First-principles data

We ran DFT (r2SCAN) on delafossite NdCuO₂ and found that its formation energy per atom is -2.45 eV/atom.
We ran DFT (r2SCAN) on Ca₄P₆N₁₂Te (space group I4̄3m) and found that its formation energy per atom is -1.12 eV/atom.
We ran DFT (r2SCAN) on LaYNi3 (space group Cmc21) and found that its formation energy per atom is -0.30 eV/atom.
We ran DFT (r2SCAN) on strontium aluminum niobate (space group P3̄m1) and found that its formation energy per atom is -3.24 eV/atom.